First-principles data

Formula, Space group, Theory, Result
La6SbP3S2, No. 12, r2SCAN+rVV10, product of resistivity and electron mean free path along the least favourable axis 29.7 ×10⁻¹⁶ Ω m²
SrCu2Zn9, No. 141, r2SCAN, product of resistivity and electron mean free path along the least favourable axis 26.8 ×10⁻¹⁶ Ω m²
Sc6Ni2Ge, No. 71, r2SCAN, product of resistivity and electron mean free path along the least favourable axis 51.7 ×10⁻¹⁶ Ω m²
Mn2TiTe4, No. 12, r2SCAN, product of resistivity and electron mean free path along the least favourable axis 53.1 ×10⁻¹⁶ Ω m²; spin polarisation of the current 100 %
Sc6AgZn5, No. 65, r2SCAN, product of resistivity and electron mean free path along the least favourable axis 16.2 ×10⁻¹⁶ Ω m²
LuScO2, No. 166, r2SCAN, product of resistivity and electron mean free path along the least favourable axis 287 ×10⁻¹⁶ Ω m²
La7Pt4Au, No. 8, r2SCAN, product of resistivity and electron mean free path along the least favourable axis 34.2 ×10⁻¹⁶ Ω m²
Sc2RuIn3, No. 194, r2SCAN, product of resistivity and electron mean free path along the least favourable axis 34.2 ×10⁻¹⁶ Ω m²; spin polarisation of the current -6 %
HfMnAl2, No. 63, r2SCAN, product of resistivity and electron mean free path along the least favourable axis 33.0 ×10⁻¹⁶ Ω m²; spin polarisation of the current 29 %
Y2Ni3AuSn4, No. 115, r2SCAN, product of resistivity and electron mean free path along the least favourable axis 18.2 ×10⁻¹⁶ Ω m²
Ca2TaIr3, No. 194, r2SCAN, product of resistivity and electron mean free path along the least favourable axis 20.5 ×10⁻¹⁶ Ω m²
La5Ni, No. 63, r2SCAN, product of resistivity and electron mean free path along the least favourable axis 59.5 ×10⁻¹⁶ Ω m²
Mg4Zr5, I4/mmm, r2SCAN, product of resistivity and electron mean free path along the least favourable axis 28.0 ×10⁻¹⁶ Ω m²
La8Ge3SbTe4, No. 166, r2SCAN+rVV10, product of resistivity and electron mean free path along the least favourable axis 53.5 ×10⁻¹⁶ Ω m²
Ca4IrAg, C2/c, r2SCAN, product of resistivity and electron mean free path along the least favourable axis 32.7 ×10⁻¹⁶ Ω m²
Sc2RhCuIn4, No. 38, r2SCAN, product of resistivity and electron mean free path along the least favourable axis 35.8 ×10⁻¹⁶ Ω m²